Computed values

ScMn₃S₄ [R3̄m, rhombohedral] / optPBE-vdW / magnetic moment: 0.0 μ_B/atom